Computed values

We ran r2SCAN on Fe2Ni9Zn in P4/mmm and found that its DOS within ~0.4 eV of EF is 0.582 states/eV per atom, its spin polarisation of the electronic states near the Fermi level is -48.52 % and its maximum local spin moment is 3.167 μ_B. When MnNb8 in No. 139 is calculated with PBEsol, the DOS within ~0.4 eV of EF is 1.113 states/eV per atom. We ran PBEsol on Al4NbNi2Ta in No. 8 and found that its DOS within ~0.4 eV of EF is 0.745 states/eV per atom. When PbCd3Se4 in I-42m is calculated with MACE-MPA-0 (machine-learned potential), the V/N is 32.9 Å3/atom. We ran HSE06 on the (11-20) surface of InGa4NAs4 in R3m (3.9 Å film) and found that its theoretical energy band gap is 2.57 eV. We ran PBEsol+DMFT on CoPdZr4 in No. 124 and found that its maximum PM-phase persistent d-shell moment is 0.114 μ_B and its highest instantaneous on-site magnetic moment of the d electrons is 1.436 μ_B. When DyK3O8V2 in No. 164 is calculated with PBEsol (remark: not the ground state), the theoretical largest eigenvalue gap in the neighborhood of the Fermi level is 1.770 eV and the theoretical E_LUMO − E_HOMO is 0.073 eV. When a neutral Cr vacancy in AuInCr4S8 in F-43m (28-atom cell) is calculated with r2SCAN, the average outward breathing displacement of the defect's nearest neighbours is 0.085 Å and the max. displacement of host atoms is 0.197 Å. When KCdBiCl6 in P312 is calculated with PBEsol, the me* is 1.04 m0. We ran WC on Al2Ga3Y in No. 164 and found that its DOS within ~0.2 eV of EF is 0.213 states/eV per atom. We ran PBEsol on Al4AsSb3 in No. 121 (remark: doubtful) and found that its relative permittivity εr (electronic contribution, averaged over directions) is 11.59 and its zero-frequency electronic refractive index (directional average) is 3.404. We ran MS-PBEl on Ba2Rh in P42/mnm and found that its DOS within ~0.2 eV of EF is 1.032 states/eV per atom. When a neutral vacancy on the C sublattice in C2PSc6Se3 in No. 2 (36 atoms per supercell) is calculated with HSE06, the DOS within ~0.4 eV of EF is 0.255 states/eV per atom. We ran mBEEF on a (10-10)-oriented surface of hR24-tungsten triboride (7.5 Å thick film) (remark: doubtful: it includes the strain energy of another functional's geometry) and found that its surface formation energy is 3.66 J m-2. When LaPd8In2 in P-1 is calculated with PBEsol (remark: doubtful: it relaxed to a cell whose proportions differ from the given one's by over 8%), the lowest ω_opt(Γ) (< 0 if imaginary) is 68.64 cm⁻¹. We ran vdW-DF on a Pb-on-Sr substitution (10-fold site) in SrRuO3 (SRO) in No. 20 (1 out of 8) (remark: doubtful: it includes the strain energy of another functional's geometry) and found that its substitution energy E_sub is 4.62 eV.